Simulation summary

compound  method  remark  binding energy (positive if they attract) (between neutral defects) [eV]
zinc–nitrogen-vacancy complex, with zinc on the boron sublattice, in a free-standing hexagonal BN monolayer  HSE06  not checked against measurements  6.89
Ti on Mo's site beside a vacancy of S in free-standing monolayer 2H-MoS2  HSE06  not checked against measurements  0.57